HLE16 run on tetragonal ordered AlP0.5As0.5 (I-42d, No. 122), (110) surface plane, film thickness 3.9 Å finished: calculated bandgap energy = 2.81 eV
HSE06 run on monoclinic C2Ta2Ti (C2/c, No. 15), (110) surface plane, film thickness 4.4 Å finished: electronic density of states near the Fermi level (within about 0.2 eV) = 0.286 states/eV per atom
r²SCAN run on hexagonal Ag2Al (P-62m, No. 189), Ag_Al⁰ center (site 1 of 2), supercell size: 27 atoms, chemical potential limit: Al-rich (remark: doubtful) finished: defect formation energy = 0.02 eV
optB88-vdW run on tetragonal CaGe2Ir2 (I4/mmm, No. 139), Ru_Ir center, 1 out of 10 finished: electronic density of states near the Fermi level (within about 0.4 eV) = 0.314 states/eV per atom
rev-vdW-DF2 run on trigonal CN2VZr2 (P3m1, No. 156), Mo_V center, 1 out of 4 finished: electronic density of states near the Fermi level (within about 0.4 eV) = 0.439 states/eV per atom
PBEsol run on HgGa2Se2 (C2/m), (010) surface, 9.3 Å film finished: E_surf = 0.51 J/m^2
r2SCAN+SOC run on tetragonal Br5InTl4 (I4/m, No. 87), (110) surface plane, film thickness 14.6 Å finished: electron affinity χ = 3.00 eV
SOGGA run on rhombohedral Nb3Pt2Ti3 (R32, No. 155) finished: volume = 16.0 Å3/atom
r²SCAN run on TiMnTe4 (P-3m1), neutral Ti-on-Te antisite (next to 3 Mn), 24-atom cell, from the pure elements (remark: doubtful: it includes the strain energy of another functional's geometry) finished: defect formation energy = 1.05 eV
PET-MAD-S 1.6 (machine-learned potential) run on Pb8Sn2S8TeSe (Amm2) (remark: doubtful: the cell and its end members may not have kept one structure) finished: ΔE_mix vs. I4mm Pb4SnS4Se and I4mm Pb4SnS4Te = 5.177 meV atom⁻¹
MACE-MPA-0 (machine-learned potential) run on orthorhombic BiInO4 (Cmmm, No. 65) finished: volume = 14.1 Å3/atom
vdW-DF-cx run on rhombohedral MoO2Sc (R-3m, No. 166), (11-20) surface plane, film thickness 7.6 Å finished: electron work function = 2.00 eV